Simulation summary

1. wurtzite AlN (P6_3mc), Ta substitutional on Al, charge 0, spin 1, about C3v symmetry, nucleus: N with 3 Al at 1.86 to 1.89 Å and 1 Ta at 2.04 Å, 2.04 Å from the atom with the most spin, mean of 3 alike: r²SCAN on HSE06 geometries (remark: in a test radical the isotropic part was over 25% off the all-electron value) isotropic ¹⁴N hyperfine coupling a 0.55 MHz, axial ¹⁴N hyperfine coupling b (A∥ = a + 2b) 1.25 MHz
2. h-BN (P6_3/mmc), Mg substitutional on B, at the measured lattice, charge +1, spin 1, about C3v symmetry, nucleus: N with 3 B at 1.44 to 1.45 Å, 2.42 Å from the atom with the most spin, mean of 6 alike: PBEsol on HSE06 geometries isotropic ¹⁴N hyperfine coupling a 2.95 MHz, axial ¹⁴N hyperfine coupling b (A∥ = a + 2b) 1.25 MHz, quadrupole coupling eQVzz/h of ¹⁴N 0.29 MHz, net spin on the atom (in its Voronoi cell) 0.044 electrons
3. wurtzite GaN (P63mc), Mn on Ga's site next to interstitial H, charge +1, spin 2, about Cs symmetry, nucleus: N with 4 Ga at 1.98 to 2.02 Å and 1 Mn at 2.43 Å, 2.43 Å from the atom with the most spin: hybrid DFT (HSE06) isotropic ¹⁴N hyperfine coupling a 6.50 MHz, axial ¹⁴N hyperfine coupling b (A∥ = a + 2b) 0.89 MHz, quadrupole coupling eQVzz/h of ¹⁴N 0.37 MHz, field-gradient asymmetry η 0.05, net spin on the atom (in its Voronoi cell) 0.067 electrons, net s spin on the atom (in its PAW sphere) 0.009 electrons
4. beta-Si3N4 (P6_3/m), interstitial Ag atom, charge 0, spin 1/2, about C3h symmetry, nucleus: N with 3 Si at 1.73 to 1.74 Å, 5.98 Å from the atom with the most spin, mean of 6 alike: r²SCAN on HSE06 geometries (remark: in a test radical the isotropic part was over 25% off the all-electron value) isotropic ¹⁴N hyperfine coupling a 1.41 MHz, axial ¹⁴N hyperfine coupling b (A∥ = a + 2b) 0.08 MHz